Calculated properties

r²SCAN predicts that Li₃CuAl₅ (P3̄m1) has a net moment of 0.00 μB per atom.
GGA-PBE predicts that LiMg₂Sn₂ (I4/mmm) has a net moment of 0.00 μB per atom.
HSE predicts that NaZn₂ScO₄ (R3̄m) has a net moment of 0.00 μB per atom.
r²SCAN predicts that SnSbTe (P3m1) has a net moment of 0.00 μB per atom.
GGA-PBEsol predicts that CaMgIn (P-62m) has a net moment of 0.00 μB per atom.
r²SCAN gives BaAu3Ga (P4/nmm) a net moment of 0.00 μB per atom.
r²SCAN gives Sr₈Al₁₂O₂₁Te₂ (Pm) a net moment of 0.00 μB per atom.
PBE0 gives In₂AsP₃O₁₂ (P6₃) a net moment of 0.00 μB per atom.
r²SCAN+rVV10 predicts that P2Se2S (C2) has a net moment of 0.00 μB per atom.
r²SCAN+rVV10 gives KNa₂TaS₄ (P4̄2₁c) a net moment of 0.00 μB per atom.
r²SCAN+rVV10 gives CsIn₅Te₈ (C2/m) a net moment of 0.00 μB per atom.
r²SCAN predicts that LuPt₂Au (I4̄m2) has a net moment of 0.00 μB per atom.
r²SCAN+rVV10 gives K₂Ta₃Br₉ (C2/m) a net moment of 0.00 μB per atom.
r²SCAN gives Li₃Pt₃H₄ (P2/m) a net moment of 0.00 μB per atom.
GGA-PBEsol predicts that WMo4Te4Se6 (Cm) has a net moment of 0.00 μB per atom.
r²SCAN+rVV10 gives Na2ZnTe2 (Ibam) a net moment of 0.00 μB per atom.
r²SCAN gives Mg₂PtGa (Fm3̄m) a net moment of 0.00 μB per atom.
r²SCAN+rVV10 gives KAu₃Te₂ (P3̄m1) a net moment of 0.00 μB per atom.
r²SCAN+rVV10 predicts that GeH₃F (Cmc2₁) has a net moment of 0.00 μB per atom.
r²SCAN predicts that ErSi (Cmcm) (remark: 4f moments left out) has a net moment of 0.00 μB per atom.
r²SCAN predicts that Li₂BaBi₂ (I4/mmm) has a net moment of 0.00 μB per atom.
r²SCAN gives Zn₈BN (P3m1) a net moment of 0.00 μB per atom.
r²SCAN+rVV10 predicts that tetragonal silver gallium sulfide has a net moment of 0.00 μB per atom.
r²SCAN predicts that Tl2Te3 (C2/c) has a net moment of 0.00 μB per atom.
r²SCAN+rVV10 gives Ca(SCN)Cl (Pnma) a net moment of 0.00 μB per atom.
r²SCAN gives Ta₂MoC₃ (P6₃/mmc) a net moment of 0.00 μB per atom.
GGA-PBEsol gives gamma-Sr₂GeSe₄ a net moment of 0.00 μB per atom.
r²SCAN+rVV10 predicts that NaBF4 (I-4) has a net moment of 0.00 μB per atom.
r²SCAN predicts that Th3P4-type Th₃Sb₄ has a net moment of 0.00 μB per atom.
r²SCAN gives Li₃Pd₂Pt (P3̄m1) a net moment of 0.00 μB per atom.
HSE predicts that CuGa2Si2As5 (C2) has a net moment of 0.00 μB per atom.
r²SCAN predicts that BaIrP (P213) has a net moment of 0.00 μB per atom.